Calculated properties

Crystal  Symmetry  System  Method  Remark  Result
a-InGaZnO (In:Ga:Zn = 3:1:1)  -  In atom (bonded to 6 O at 2.09 to 2.26 Å), defect-free, melt-quenched sample 7  LAK on r2SCAN geometries  such values missed their lab check, which had only other elements; a learned potential made the glass  C_Q(¹¹⁵In) -138 MHz
Al(Me-amd)(C2H5)2 adsorbed on Al/Cu-terminated θ-CuAl2(101)  -  Me-amd: N,N'-dimethylacetamidinate  detailed balance with unit sticking on rev-vdW-DF2  this method missed its lab check on binding energies  log10 of the thermal desorption rate constant k_des in s⁻¹ at 200 °C 5.0; log10 of the thermal desorption rate constant k_des in s⁻¹ at 300 °C 7.6; log10 of the thermal desorption rate constant k_des in s⁻¹ at 400 °C 9.4
W-for-Sc substitution at the Σ11 (113)[1-10] STGB of L1₂-ordered Al3Sc  -  solute coverage 0.9 atoms/nm²  DFT (PBEsol)  not checked against measurements  segregation energy at the most favorable site relative to the corresponding bulk Al3Sc site, negative if segregating -0.81 eV
a-InGaZnO (In:Ga:Zn = 10:1:1)  -  O atom (bonded to 2 In and 1 Ga at 1.84 to 2.17 Å), defect-free, melt-quenched sample 7  LAK on r2SCAN geometries  such values missed their lab check; a learned potential made the glass  ¹⁷O C_Q 4.82 MHz
cobalt metal  P6_3/mmc  tensile loading in the [10-10] direction, uniaxial stress state  DFT (PBEsol)  not checked against measurements; approximate; only a few wavevectors were tested  critical true stress σc (elastic instability occurs first) 24.1 GPa; relative elongation ΔL/L0 at the first loss of stability 10.4 %
single O vacancy near where HfO2 meets the In-terminated (001) face of InP  -  1.2 Å into the amorphous HfO2 from interface 1, the upper cation-terminated (001) face of InP against HfO2, at a site bonded to 2 Hf + 1 In  HSE06 hybrid DFT  one site in one model  total spin moment in charge state 0 0.00 μB; smallest In-Hf spacing across the vacancy for defect charge 0 3.12 Å
additional C atom in a-Ru37Ta37N26  -  one cell, highest saddle on the easiest endless route, nearby Ru at 1.83, 1.88, 2.02, 2.11 Å, excluding ZPE  r2SCAN meta-GGA  not checked against measurements; an unconverged hop may be higher; for H in metallic glasses such barriers are mostly above the measured ones; a learned potential made the glass  activation energy for carbon permeation per atom, relative to diamond 1.58 eV; Ea for diffusion 1.96 eV
B1 magnesia  -  lead incorporated on the magnesium sublattice, spin-polarized, total moment 1 μB at charge state +1 and 0 μB at charge state 0  HISS  such values missed their lab check  vertical luminescence energy for conduction-band electron capture, initial defect charge +1 2.73 eV; vertical optical transition energy for electron ionization at q = 0 5.35 eV; vertical emission energy for radiative hole capture at charge state 0 2.46 eV; vertical optical ionization energy, hole to the valence band, initial charge state +1 5.09 eV
cadmium(II) sulfide  F-43m  tensile loading in the [110] direction, uniaxial stress state  r2SCAN meta-GGA  -  lateral strain ε_lat normal to the plane containing the load axis and [001] at 1% longitudinal tensile strain 0.1 %; lateral strain ε_lat normal to the plane containing the load axis and [001] at 2.5% longitudinal tensile strain 0.2 %; lateral strain ε_lat normal to the plane containing the load axis and [001] at 5% longitudinal tensile strain 0.4 %; lateral strain ε_lat normal to the plane containing the load axis and [001] at 7.5% longitudinal tensile strain 0.8 %; lateral strain ε_lat normal to the plane containing the load axis and [001] at 10% longitudinal tensile strain 1.3 %; lateral strain ε_lat normal to the plane containing the load axis and [001] at 12.5% longitudinal tensile strain 1.8 %
interstitial H near the interface of amorphous SiO2 on monolayer MoS2  -  0.4 Å into the monolayer MoS2 from interface 2, bonded to 1 O at charge +1, bonded to 1 S at charge -1  HSE06+D3(BJ)  one site in one model; not converged with the cell's size; this method missed its lab check  trap energy above the valence band of 1L MoS2, 0/-1 transition 1.79 eV; (0/-1) defect level below EC of 1L MoS2 0.33 eV; thermodynamic transition level ε(0/-1) relative to the valence band maximum of amorphous SiO2 4.56 eV; E_CBM(a-SiO2) − ε(0/-1) 2.91 eV
diamond-cubic germanium  -  substitutional aluminum neighboring substitutional nitrogen, at the measured lattice, charge 0, C3v symmetry, local vibrational mode: the 2nd highest of 4, 2-fold degenerate  r2SCAN meta-GGA  -  harmonic ¹⁴N → ¹⁵N isotope shift for the defect N atom -9.9 cm-1
fourth transition state in the aqueous cleavage of the Ge-O bond of Ge(OH)F2-OSiH3 (a cluster model of SiGe's oxide) by OH⁻  -  3 further explicit waters, etchant at 1 mol/L, associative path; at this point: 2 H transfers  ωB97M-V/SMD//B3LYP-D4  -  Ge–O(leaving group) Wiberg bond index 0.41; IAO atomic charge at the Ge centre 1.74 e; intrinsic atomic orbital (IAO) charge of the departing oxygen -0.92 e
cubic boron nitride  -  Au_{i} diffusion, path: the lowest for long-range travel, charge +1  DFT (PBEsol)  not checked against measurements  migration barrier 3.67 eV; migration volume (positive if pressure raises the barrier) 2.6 Å3; biaxial strain sensitivity of the activation energy for migration, (001) plane, tension positive, signed minimum over orientations -119 meV/%; dE_m/dε for in-plane biaxial strain, (001) plane (ε > 0 in tension, max. over orientations) -64 meV/%; smallest signed change in migration barrier per unit tensile strain over all orientations, uniaxial stress along [110] -291 meV/%; (∂Em/∂ε)_max over orientations, uniaxial stress along [110], tension positive 226 meV/%
monoclinic hafnium dioxide  -  tin incorporated on the hafnium sublattice neighboring titanium incorporated on the hafnium sublattice, charge -1, spin 1/2, about C1 symmetry, nucleus: Sn with 6 O at 2.02 to 2.20 Å, part of the defect, 3.18 Å from the atom with the most spin  HSE06 hybrid DFT  the isotropic part lacks core polarization  tin-119 hyperfine tensor eigenvalue with the smallest absolute value -258 MHz; A(¹¹⁹Sn) principal value (middle in magnitude) -259 MHz; largest-magnitude principal value of the ¹¹⁹Sn hyperfine tensor -264 MHz
reaction Co(tmeda)Cl2* → Co(CH3N(CH3)CH2CHN(CH3)CH3)Cl2* + H* on Co/Si-terminated CoSi2(110)  -  tmeda: tetramethylethylenediamine  RPBE//rev-vdW-DF2  this method puts whole depositions too far uphill  reaction energy relative to isolated adsorbed species, without coadsorbate interactions 0.30 eV
second intermediate state on the reaction path for Si–N bond rupture by H3PO4 in water-solvated SiF3-N(CH3)SiH3 (cluster model for SiCN)  -  3 further explicit waters, etchant at 1 mol/L, associative path; at this point: adduct  B3LYP-D4/C-PCM  -  interatomic distance r(Si-N) for the bond to the departing group 1.947 Å; length of the new Si-O bond 1.652 Å; angle between the newly bound group and the leaving group at the reaction center 91 °